Simulation summary

Within r²SCAN+rVV10, monoclinic Ba2 S4 V1 [P2_1/m] is found to have a hole mass (at 17° from [10−1]) of 6.0 m_e, a hole mass (along b) of 7.3 m_e and a hole mass (along [101]) of 13 m_e.